Simulation summary

[r2SCAN] La3Cu4In2 [C2/m]: unscreened Drude ħω_p = 3.02 eV, lowest bare plasma energy over all polarisations = 2.42 eV, lowest-energy plasmon = 11.84 eV, plasmonic quality factor −ε1/ε2 at 633 nm = 0.39, absorptance averaged over the solar spectrum in the opaque limit = 40 %, visible transmittance T_vis at a film thickness of 10 nm = 31 %
[r2SCAN] InSr₂F₇ [P2₁/c]: ⟨q_Bader⟩(Sr) = 1.74 e, ⟨q_Bader⟩(In) = 2.19 e, ⟨q_Bader⟩(F) = -0.81 e
[r2SCAN+rVV10] K2Ni3Te4 [Fmmm]: mh* along b = 0.49 mₑ, effective hole mass parallel to a = 0.55 mₑ, c-axis hole effective mass = 3.1 mₑ
[r2SCAN+rVV10] Ag₂YTe₃ [C2/m]: nearest-neighbour Ag–Te distance = 2.76 Å, nearest-neighbour Y–Te distance = 3.01 Å
[r2SCAN] Al₉Sc₂Y [P4/mmm]: elastic tensor component C11 = 189 GPa, elastic tensor component C12 = 39.4 GPa, elastic tensor component C13 = 40.0 GPa, elastic tensor component C33 = 188 GPa, elastic tensor component C44 = 77.7 GPa, elastic tensor component C66 = 77.1 GPa
[r2SCAN] GaCu₅Pd₆ [Cmmm]: plasma frequency ωp = 5.41 eV, root mean square (RMS) electron velocity on the Fermi surface = 8.40 ×10⁵ m/s, interconnect figure of merit ρλ = 14.4 ×10⁻¹⁶ Ω m², ωp,min = 5.24 eV, largest intraband plasma frequency = 5.56 eV, ρλ product along the best axis = 13.6 ×10⁻¹⁶ Ω m²
[r2SCAN] CuCoY₂C [P4/mmm]: optical absorption per unit volume of a small spherical particle in water between 400 and 700 nm = 17 μm²/μm³, optical absorption per unit volume of a small spherical particle in water between 700 and 1350 nm = 8.3 μm²/μm³
[r2SCAN] PtAc₂LiO₆ [P2₁/c]: μ0M = 0.092 T, spin polarisation at the Fermi level = -99 %